Calculated properties

* ordered Ga$_{1.5}$Al$_{0.5}$NP (P3m1, #156): PET-OMat-S (machine-learned potential) incompressibility 105 GPa
* Mn$_{3}$Fe$_{4}$Ni (C2/m, #12): MEAM (force field) incompressibility 160 GPa
* AgCu$_{2}$Al$_{3}$ (P4/mmm, #123): PET-OMat-S (machine-learned potential) incompressibility 101 GPa
* WMo$_{2}$N$_{3}$ (P$\bar{3}$m1, #164): MACE-MPA-0 (machine-learned potential) incompressibility 435 GPa
* ordered KI$_{0.5}$Br$_{0.5}$ (P4/mmm, #123): PBE+D3 incompressibility 14 GPa
* ordered In$_{0.4}$Ga$_{0.4}$Al$_{0.2}$P (C222, #21): PET-OMat-S+D3(BJ) (machine-learned potential) incompressibility 75 GPa
* Ca$_{2}$Al$_{3}$As$_{3}$ (P4mm, #99): SevenNet-0 (machine-learned potential) incompressibility 51 GPa
* Cs2PbGeI6 (Fm-3m): PBEsol incompressibility 19 GPa